Simulation summary

r2SCAN with HSE06's shift run on amorphous Si73H19C8 at 1.978 g/cm³ (remark: a learned potential made the glass; this method failed a lab check: refractive index) finished: refractive index at 633 nm = 3.689
r2SCAN+rVV10 run on amorphous Al54K25Si16Sr5 oxide (remark: a learned potential made the glass; this method failed its lab check; its conductivities tend to be low) finished: Allen-Feldman thermal conductivity (600 K) = 0.887 W/(m K)
r2SCAN+rVV10 run on Si9C60O8H23 glass (2.259 g/cc) (remark: a learned potential made the glass; this method failed its lab check; its conductivities tend to be low) finished: Allen-Feldman thermal conductivity (600 K) = 1.52 W/(m K)
r2SCAN+rVV10 run on amorphous Zn60Sn32Al8 oxide (remark: a learned potential made the glass) finished: harmonic heat capacity (500 K) = 0.524 J/(g K), harmonic heat capacity (600 K) = 0.540 J/(g K)
r2SCAN+rVV10 run on (HfO2)0.741(SiO2)0.201(Al2O3)0.058 glass (remark: a learned potential made the glass) finished: density = 7.436 g/cm³, Young's modulus = 134.206 GPa, mean coordination of the cations = 5.678, mean bond length = 2.014 Å, formation energy = -3.503 eV/atom
r2SCAN+rVV10 run on Ge35As5Se60 glass (remark: a learned potential made the glass; this method failed its lab check; its conductivities tend to be low) finished: Allen-Feldman thermal conductivity (100 K) = 0.143 W/(m K), Allen-Feldman thermal conductivity (150 K) = 0.154 W/(m K), Allen-Feldman thermal conductivity (200 K) = 0.159 W/(m K), Allen-Feldman thermal conductivity (250 K) = 0.162 W/(m K), Allen-Feldman thermal conductivity (400 K) = 0.165 W/(m K), Allen-Feldman thermal conductivity (500 K) = 0.165 W/(m K)
hybrid DFT (HSE06) run on Y40O60 glass (at.%), Zr_Y center (remark: this method missed its lab check; a learned potential made the glass; only 2 of 6 sites gave a value) finished: standard deviation over sites of the vertical level above valence band (charge -1 to 0) = 0.03 eV
DFT (r2SCAN) run on Ti58Mo24W6Si12 glass (remark: a learned potential made the glass; this method failed its lab check) finished: total thermal conductivity (600 K) = 9.81 W/(m K)
r2SCAN with HSE06's shift run on In14Si19As7Se60 glass (remark: a learned potential made the glass) finished: refractive index at 1550 nm = 2.415
a learned potential run on Ge8Si20Te72 glass finished: density = 4.692 g/cm³, number density = 27.355 atoms/nm³, mean coordination = 2.615
r2SCAN with HSE06's shift run on (B2O3)0.552(Al2O3)0.172(MgO)0.276 glass (remark: a learned potential made the glass) finished: computed Tauc gap = 7.079 eV, refractive index at 633 nm = 1.525
r2SCAN+rVV10 run on (Y2O3)0.293(SiO2)0.496(Al2O3)0.211 glass (remark: a learned potential made the glass) finished: density = 3.801 g/cm³, Young's modulus = 104.983 GPa, mean coordination of the cations = 5.086, mean bond length = 2.011 Å, formation energy = -3.396 eV/atom